Calculated properties

C1 Ge8 Sn1 (R3m) / GGA-PBEsol / E_form 0.32 eV per atom
As1 Bi1 Rb2 Sn2 (P3m1), lattice parameters set to Rb₂Sn₂SbBi values / HSE / calculated bandgap energy 0.33 eV